First-principles data

BLYP run on In2Ni3PdZr2 in #115 finished: energy of formation = -0.43 eV per atom
PBEsol run on LiH2OCl in #51 finished: bulk modulus = 31 GPa
SevenNet-l3i5 (machine-learned potential) run on Y4In3BN8 in #156 finished: volume = 16.3 Å³ per atom
optB88-vdW run on MoNbN2 in #187 finished: energy of formation = -0.92 eV per atom